formula & case & theory & ¹⁴N nuclear quadrupole coupling constant [MHz] & spin-up minus spin-down electron count in the atom's Voronoi cell [electrons] \\
\hline
AlN & Ge_Al-V_Al, charge -1, spin 1/2, about Cs symmetry, nucleus: N with 4 Al at 1.88 to 1.93 Å, 2.86 Å from the atom with the most spin, mean of 2 alike & r²SCAN on HSE06 geometries & 0.11 & 0.038 \\